Y3ONSe2 (space group C2/m); r2SCAN; electronic contribution to the dielectric constant: 5.92; ionic contribution to the dielectric constant: 8.94; optical refractive index: 2.43; double refraction: 0.082; R (below E_g): 0.174; electronic contribution to the polarizability: 21.6 Å³ per formula unit